First-principles data

Ag1 Ca2 Cu1 La2 Pd2 (space group Cm, #8) by r²SCAN => lattice parameter a 8.086 angstrom, b lattice parameter 8.903 angstrom, length of lattice vector c 5.981 angstrom, ρ 6.085 g/cm³, mean NN distance 2.908 angstrom, conventional unit cell angle β 109.8 deg
Cr1 Fe2 Mn1 (space group Fm-3m, #225) by r²SCAN (remark: doubtful) => magnetic moment per atom 1.4 μB per atom
Al2 C3 W5 (space group R-3m, #166), at p = 5 GPa by SevenNet-0 (machine-learned potential) => V/N 13 A^3/atom
Ag1 Al1 F6 (space group R-3, #148), lattice parameters set to RhAgF$_{6}$ values by r²SCAN (remark: doubtful: a missing or small moment may come from starting with too little spin, or none) => density of states within about 0.2 eV of the Fermi energy 1.232 states/eV per atom
Nb2 Ni1 (space group Fmmm, #69), lattice parameters set to Nb$_{2}$Pd values by HSE06 => density of states within about 0.2 eV of the Fermi energy 0.681 states/eV per atom, Fermi velocity averaged over the Fermi surface 5.358 10⁵ m/s
Mn2 Ni5 Sb1 (space group I4/mmm, #139) by SevenNet-0 (machine-learned potential) (remark: doubtful: it relaxed to a cell whose proportions differ from the given one's by over 8%) => bulk modulus B$_{0}$ 167 GPa
Co1 Ni1 Pd1 (space group Imm2, #44), ε$_{biax}$ = +1.6% in the (001) plane, all other strains zero by GGA-PBEsol => mean NN distance 2.530 angstrom, shortest Co–neighbor distance in the first coordination shell 2.525 angstrom, first-shell Co bond distance (max.) 2.711 angstrom
Nb1 O9 Ta1 Zn4 (space group P3c1, #158) by r²SCAN => lattice parameter a 5.183 angstrom, length of lattice vector c 14.16 angstrom, ρ 6.851 g/cm³, mean NN distance 1.948 angstrom
Al1 Hf5 Zn4 (space group P4/mmm, #123) by WC => density of states within about 0.2 eV of the Fermi energy 0.462 states/eV per atom
PdAu5Zn4 (space group Cmmm) by r²SCAN => enthalpy of formation -0.3 eV per atom
Al4 Co2 Rh3 (space group Pmmm, #47) by r²SCAN => magnetic moment per atom 0.5 μB per atom
Al10 As1 N8 P1 (space group C222, #21) by HSE06 => calculated electronic band gap 0.0 eV
PdCoPt4 (space group Pmmm) by GGA-PBEsol => V/N 14 A^3/atom
Ag1 Hg1 I1 S1 (space group Pmma, #51), +1.6% biaxial strain parallel to (001) by GW (G0W0@r2SCAN) => calculated electronic band gap 2.4 eV
HfPt6Ag (space group Cmmm), Cmmm order by mBEEF => density of states within about 0.4 eV of the Fermi energy 0.774 states/eV per atom
Al5 Cu1 Ni1 Pt1 (space group P4mm, #99) by PET-OMat-S (machine-learned potential) => bulk modulus B$_{0}$ 117 GPa
Au5 Hf3 (space group P4/mmm, #123) by BEEF-vdW => density of states within about 0.2 eV of the Fermi energy 0.602 states/eV per atom
AgGaSTe (space group R3m) by rev-vdW-DF2 (remark: without LO-TO splitting) => highest phonon wavenumber at q = 0 (without LO–TO splitting) 214 cm^-1
Cr1 H6 K2 Li1 (space group P-3m1, #164) by MACE-MPA-0 (machine-learned potential) => enthalpy of formation -0.3 eV per atom
Al1 Ga1 In2 Ni12 (space group I4/mmm, #139), -0.8% biaxial strain parallel to (001) by PET-OMat-S (machine-learned potential) => strain energy 0.840 meV per atom, avg. in-plane stress (+ = tension) -1.408 GPa
EuSe2 (space group Immm) by GGA-PBEsol => V/N 26 A^3/atom
Al1 Lu4 N1 O8 Si1 (space group P2$_{1}$/c, #14) by MACE-MPA-0 (machine-learned potential) => V/N 13 A^3/atom
Al3 Cu2 (space group P-3m1, #164), +1.6% biaxial strain parallel to (10-10) by PET-OMat-S (machine-learned potential) => V/N 15 A^3/atom
Cl4 Mo1 O1 Tl1 (space group C2, #5), [001] axis strained uniaxially by +3% by HSE06 => calculated electronic band gap 1.7 eV